## Sr5Li6 [Cmmm]
r²SCAN, for the best-conducting or the mean polarisation results
energy of the first plasmon for the polarisation of highest conductivity or averaged over polarisations: 6.04 eV

## ThLu3 [P63/mmc]
r²SCAN, for the best-conducting or the mean polarisation results
remark: above a zero of ε1 at 8.13 eV that is too damped to count
energy of the first plasmon for the polarisation of highest conductivity or averaged over polarisations: 13.26 eV

## Mo5Ta6Ti [Cmmm]
r²SCAN+rVV10, for the best-conducting or the mean polarisation results
remark: above a zero of ε1 at 2.21 eV that is too damped to count
energy of the first plasmon for the polarisation of highest conductivity or averaged over polarisations: 11.46 eV

## Ga2CuRh [Fm-3m]
r²SCAN, for the best-conducting or the mean polarisation results
remark: above a zero of ε1 at 1.97 eV that is too damped to count
energy of the first plasmon for the polarisation of highest conductivity or averaged over polarisations: 13.92 eV

## Y3Ge3Si2 [Fdd2]
r²SCAN, for the best-conducting or the mean polarisation results
remark: above a zero of ε1 at 0.93 eV that is too damped to count
energy of the first plasmon for the polarisation of highest conductivity or averaged over polarisations: 15.89 eV

## Nb2Co3Si [P63/mmc]
r²SCAN, for the best-conducting or the mean polarisation results
remark: above a zero of ε1 at 1.52 eV that is too damped to count
energy of the first plasmon for the polarisation of highest conductivity or averaged over polarisations: 22.92 eV

## TaCaB4 [P6/mmm]
r²SCAN, for the best-conducting or the mean polarisation results
remark: above a zero of ε1 at 0.88 eV that is too damped to count
energy of the first plasmon for the polarisation of highest conductivity or averaged over polarisations: 19.84 eV

## L21 SnNi2Mg
r²SCAN, for the best-conducting or the mean polarisation results
remark: above a zero of ε1 at 1.72 eV that is too damped to count
energy of the first plasmon for the polarisation of highest conductivity or averaged over polarisations: 15.17 eV

## B2 FeCo [Pm-3m]
r²SCAN, for the best-conducting or the mean polarisation results
remark: above a zero of ε1 at 2.12 eV that is too damped to count
energy of the first plasmon for the polarisation of highest conductivity or averaged over polarisations: 8.84 eV

## SnV2C MAX phase
r²SCAN, for the best-conducting or the mean polarisation results
remark: above a zero of ε1 at 1.63 eV that is too damped to count
energy of the first plasmon for the polarisation of highest conductivity or averaged over polarisations: 17.48 eV

## Rh6Ba5O18 [Im-3]
r²SCAN, for the best-conducting or the mean polarisation results
remark: above a zero of ε1 at 1.11 eV that is too damped to count
energy of the first plasmon for the polarisation of highest conductivity or averaged over polarisations: 19.13 eV

## Ti3W2 [P42/mnm]
r²SCAN+rVV10, for the best-conducting or the mean polarisation results
remark: above a zero of ε1 at 0.74 eV that is too damped to count
energy of the first plasmon for the polarisation of highest conductivity or averaged over polarisations: 21.51 eV

## Heusler InCu2Y [Fm-3m]
r²SCAN, for the best-conducting or the mean polarisation results
remark: above a zero of ε1 at 1.72 eV that is too damped to count
energy of the first plasmon for the polarisation of highest conductivity or averaged over polarisations: 13.14 eV

## D03 Fe3Ge
r²SCAN, for the best-conducting or the mean polarisation results
remark: above a zero of ε1 at 1.29 eV that is too damped to count
energy of the first plasmon for the polarisation of highest conductivity or averaged over polarisations: 21.23 eV

## Pd2MnAs [Fm-3m]
r²SCAN, for the best-conducting or the mean polarisation results
remark: above a zero of ε1 at 1.35 eV that is too damped to count
energy of the first plasmon for the polarisation of highest conductivity or averaged over polarisations: 12.51 eV

## CuSc3Si2 [Pnma]
r²SCAN+rVV10, for the best-conducting or the mean polarisation results
remark: above a zero of ε1 at 0.31 eV that is too damped to count
energy of the first plasmon for the polarisation of highest conductivity or averaged over polarisations: 15.43 eV

## Sc5SiSe4 [I4/m], wavelength: 633, thickness: 10
PBEsol, for the best-conducting or the mean polarisation results
remark: above a zero of ε1 at 1.44 eV that is too damped to count
energy of the first plasmon for the polarisation of highest conductivity or averaged over polarisations: 17.51 eV

## Pd3Li4 [R-3m]
r²SCAN, for the best-conducting or the mean polarisation results
energy of the first plasmon for the polarisation of highest conductivity or averaged over polarisations: 7.31 eV

## Rh4La3P4 [Immm]
r²SCAN, for the best-conducting or the mean polarisation results
remark: above a zero of ε1 at 0.51 eV that is too damped to count
energy of the first plasmon for the polarisation of highest conductivity or averaged over polarisations: 15.57 eV

## NiMo12Si3 [Pmmm]
r²SCAN, for the best-conducting or the mean polarisation results
remark: above a zero of ε1 at 1.33 eV that is too damped to count
energy of the first plasmon for the polarisation of highest conductivity or averaged over polarisations: 23.16 eV

## Pt5Ba8 [Amm2]
r²SCAN, for the best-conducting or the mean polarisation results
remark: above a zero of ε1 at 0.12 eV that is too damped to count
energy of the first plasmon for the polarisation of highest conductivity or averaged over polarisations: 7.14 eV